Calculated properties

r2SCAN+rVV10 gives monoclinic SrV2O2F8 (C2/m, No. 12) (remark: has imaginary modes) a most imaginary phonon frequency of -48 cm-1, a highest phonon frequency of 1138 cm-1 and a highest longitudinal phonon frequency at gamma of 1138 cm-1. HSE06 + SOC gives negative charge carriers (e⁻) in orthorhombic Y3GaS6 (Cmc21, No. 36) a Seebeck coefficient at 600 K (doping 1e+18 per cm³) of -672 μV/K, a Seebeck coefficient at 600 K (doping 1e+19 per cm³) of -474 μV/K, a Seebeck coefficient at 600 K (doping 1e+20 per cm³) of -280 μV/K and a Seebeck coefficient at 600 K (doping 1e+21 per cm³) of -106 μV/K. r2SCAN gives tetragonal AgCuCdSiS4 (I-4, No. 82) a band gap at 300 K in r2SCAN of 1.11 eV. r2SCAN + SOC gives Ba3SiO (Imma) (remark: The undoped crystal's own electrons and holes change the coefficient by 10 μV/K or more up to 10¹⁸ per cm³ at 300 K, up to 10¹⁹ at 600 K and up to 10²⁰ at 900 K, and the second set's often at heavier doping and lower temperature too. Those values hang on the gap, and on giving electrons and holes the same relaxation time. r2SCAN usually makes a gap too narrow. HSE06 gives these bands a gap of 0.34 eV) a undoped conductivity over relaxation time (a, 300 K) of 0.015 ×10¹⁸ per Ω m s, a undoped conductivity over relaxation time (a, 600 K) of 0.42 ×10¹⁸ per Ω m s, a undoped conductivity over relaxation time (a, 900 K) of 1.8 ×10¹⁸ per Ω m s, a undoped conductivity over relaxation time (b, 300 K) of 0.019 ×10¹⁸ per Ω m s, a undoped conductivity over relaxation time (b, 600 K) of 0.40 ×10¹⁸ per Ω m s and a undoped conductivity over relaxation time (b, 900 K) of 1.6 ×10¹⁸ per Ω m s.